{"formula": "cubic diamond (carbon)", "case": "Pt interstitial migration, path: the lowest for long-range travel, charge 0", "xc": "r2SCAN", "remark": "a rival form or path lies close; this method missed its lab check", "migration barrier at a hydrostatic volume change of -1.5% [eV]": 4.777, "migration barrier at a hydrostatic volume change of +1.5% [eV]": 4.676, "migration barrier at -2% biaxial strain in the (001) plane in the most favourable orientation [eV]": 4.717, "migration barrier at +2% biaxial strain in the (001) plane in the most favourable orientation [eV]": 4.697, "migration barrier at -1% strain under uniaxial stress along [110] in the most favourable orientation [eV]": 4.655, "migration barrier at +1% strain under uniaxial stress along [110] in the most favourable orientation [eV]": 4.752}
{"formula": "tetragonal zirconium(IV) silicate", "sg": "I4₁/amd, #141", "case": "Ge interstitial migration, path: the lowest for long-range travel along one line, charge 0", "xc": "r2SCAN", "remark": "a rival form or path lies close; not checked against measurements", "migration barrier at a hydrostatic volume change of -1.5% [eV]": 0.342, "migration barrier at a hydrostatic volume change of +1.5% [eV]": 0.307, "migration barrier at -2% biaxial strain in the (001) plane [eV]": 0.457, "migration barrier at +2% biaxial strain in the (001) plane [eV]": 0.216, "migration barrier at -1% strain under uniaxial stress along [100] in the most favourable orientation [eV]": 0.363, "migration barrier at +1% strain under uniaxial stress along [100] in the most favourable orientation [eV]": 0.313}
{"formula": "rutile tin(IV) oxide", "case": "diffusion of the Zr(Sn)-V(Sn) complex, path: the lowest for long-range travel, charge -4", "xc": "r2SCAN", "remark": "not checked against measurements", "migration barrier at a hydrostatic volume change of -1.5% [eV]": 3.364, "migration barrier at a hydrostatic volume change of +1.5% [eV]": 3.458, "migration barrier at -2% biaxial strain in the (001) plane [eV]": 3.228, "migration barrier at -1% strain under uniaxial stress along [100] in the most favourable orientation [eV]": 3.327, "migration barrier at +1% strain under uniaxial stress along [100] in the most favourable orientation [eV]": 3.344}
{"formula": "3C-carborundum", "case": "Co interstitial migration, path: the lowest for long-range travel, charge +1", "xc": "r2SCAN", "remark": "not checked against measurements", "migration barrier at a hydrostatic volume change of -1.5% [eV]": 2.299, "migration barrier at a hydrostatic volume change of +1.5% [eV]": 2.139, "migration barrier at -2% biaxial strain in the (001) plane in the most favourable orientation [eV]": 2.282, "migration barrier at +2% biaxial strain in the (001) plane in the most favourable orientation [eV]": 2.012, "migration barrier at -1% strain under uniaxial stress along [110] in the most favourable orientation [eV]": 2.172, "migration barrier at +1% strain under uniaxial stress along [110] in the most favourable orientation [eV]": 2.095}